First-principles data

r²SCAN ΔSCF run on a-InGaZnO4 at a low density of 4.75 g/cm³, In atom (with a share of the trapped electrons; neighbours O at 2.28 and 2.30 Å; nearest metal Zn at 3.41 Å; 3.56 Å from the defect) at interstitial H (charge -1; as a hydroxyl; nearest metals Ga at 2.3 Å, In at 2.6 Å, Zn at 3.0 Å, Ga at 3.1 Å and In at 3.1 Å) (remark: not checked against measurements; a learned potential made the glass; metals trap two of the electrons, and in HSE06 such forms are almost never as stable as charge +1; without the cell's charged background, about 0.2 eV higher per unit of positive charge) finished: indium 3d core-level binding energy minus its mean value in the film without defects = -0.20 eV